First-principles data

Within HSE06 on r²SCAN+rVV10 geometries, Zn0.67Mg0.33O, layered hexagonal, buckling suppressed by constraint, Ga dopant on 12.5% and compensating V_cation on 6.25% of cation sites (stress-free, Zn23Mg16Ga6O48 SQS supercell, one configuration) (remark: not checked against measurements) is found to have a relative energy with respect to the wurtzite phase of 25.5 meV per formula unit.

calcium and titanium co-doped zinc blende GaN, 16.7 at.% Ca and 16.7 at.% Ti on the cation sublattice (stress-free, Ga32Ca8Ti8N48 SQS supercell, one configuration) was studied in DFT-r2SCAN (remark: not checked against measurements), where its relative energy with respect to the wurtzite phase equals 44.7 meV per formula unit.

Within HSE06 on r²SCAN+rVV10 geometries, layered hexagonal (held flat) GaN with Dy on 16.7% of the cation sites (stress-free, one quasi-random Ga40Dy8N48 cell) (remark: not checked against measurements) is found to have a relative energy with respect to the wurtzite phase of 369.6 meV per formula unit.

zincblende AlN with 41.7% Sc cation substitution (stress-free, Al28Sc20N48 SQS supercell, one configuration) was studied in DFT-PBEsol (remark: not checked against measurements), where its relative energy with respect to the wurtzite phase equals 60.8 meV per formula unit.

zincblende AlN with 25% Y cation substitution (stress-free, Al36Y12N48 SQS supercell, one configuration) was studied in DFT (LDA) (remark: not checked against measurements), where its relative energy with respect to the wurtzite phase equals 144.2 meV per formula unit.

rock salt Al0.75Sc0.25N with Lu on 2.08% of the cation sites (stress-free, one quasi-random Al35Sc12LuN48 cell) was studied in DFT-PBEsol (remark: the same calculation in r2SCAN+rVV10 missed its lab check), where its relative energy with respect to the wurtzite phase equals 77.8 meV per formula unit.

Within DFT (LDA), zinc blende Al0.67Sc0.33N with B on 4.17% of the cation sites (stress-free, one quasi-random Al30Sc16B2N48 cell) (remark: not checked against measurements) is found to have a relative energy with respect to the wurtzite phase of 104.5 meV per formula unit.

Within DFT-r2SCAN, rs-GaN with 25 cation% Zn and 12.5 cation% Nb (stress-free, Ga30Zn12Nb6N48 SQS supercell, one configuration) (remark: the same calculation in r2SCAN+rVV10 missed its lab check) is found to have a relative energy with respect to the wurtzite phase of 636.8 meV per formula unit.

vacancy-compensated Ti-doped zinc-blende Zn0.67Mg0.33O (Ti on 2.08% and vacancies on 2.08% of cation sites) (stress-free, Zn30Mg16TiO48 SQS supercell, one configuration) was studied in DFT (LDA) (remark: not checked against measurements), where its relative energy with respect to the wurtzite phase equals 30.1 meV per formula unit.

Within DFT-r2SCAN, zincblende GaN with 25% Er cation substitution (stress-free, Ga36Er12N48 SQS supercell, one configuration) (remark: not checked against measurements) is found to have a relative energy with respect to the wurtzite phase of 71.5 meV per formula unit.

h-BN-like GaN with 41.7% Sc substitution on the cation sublattice, layers constrained to be planar (stress-free, Ga28Sc20N48 SQS supercell, one configuration) was studied in DFT-PBEsol (remark: not checked against measurements), where its relative energy with respect to the wurtzite phase equals 119.0 meV per formula unit.

Within DFT-r2SCAN, Sc-substituted GaN in the rocksalt structure (Sc cation-site fraction 33.3%) (stress-free, Ga32Sc16N48 SQS supercell, one configuration) (remark: the same calculation in r2SCAN+rVV10 missed its lab check) is found to have a relative energy with respect to the wurtzite phase of 409.2 meV per formula unit.